Simulation summary

| Formula | Symmetry | System | Method | Remark | Result |
|---|---|---|---|---|---|
| AgBi5Nb4O18 | Cm | (151) surface | r²SCAN+rVV10 | from the mean of two unlike faces | semilocal ionisation energy 6.33 eV; semilocal electron affinity 3.94 eV |
| RhNbTe₅ | Cmcm, no. 63 | - | r²SCAN+rVV10 | - | formation energy -0.42 eV per atom |
| Ta₃C₂ | R-3m, no. 166 | - | r2SCAN | - | shear modulus 178 GPa; Young's modulus 444 GPa |
| W3Re | Fm-3m | (211) surface | r2SCAN | - | work function 4.44 eV |
| Y16CuZn7S32 | P-43m | (111) surface | r2SCAN | - | surface energy 0.72 J/m² |
| antiperovskite SnEu₃O | - | - | r2SCAN | - | shear modulus 41 GPa; Young's modulus 98 GPa |
| TiV2 | I4/mmm | - | r2SCAN | 47% if the elements aren't told apart | share of the equilibrium shape on its main form of face 35 % |
| OsIn₃₆Te₁₇Se₁₈ | Cm, no. 8 | - | r²SCAN+rVV10 | - | shear modulus 15 GPa; Young's modulus 38 GPa |
| BaTi₂O₅ (barium dititanate) | C2, no. 5 | (0 0 1) facet | r2SCAN | - | surface energy 0.81 J/m² |
| Cu₄CaSi₃ | P4/mmm, no. 123 | - | r2SCAN | - | formation energy -0.25 eV per atom |
| Nb₃Se₄ | P6₃/m, no. 176 | face: (0 0 1) | PBEsol | - | mean surface energy of the equilibrium shape 0.78 J/m²; share of the equilibrium shape on its main form of face 52 %; flatness of the equilibrium shape 1; elongation of the equilibrium shape 1.3; sphericity of the equilibrium shape 0.93; formation energy of a 5 nm particle -0.807 eV per atom |
| Hf₃Ge | P4₂/n, no. 86 | - | r²SCAN+rVV10 | - | magnetic moment 0.00 μB per atom |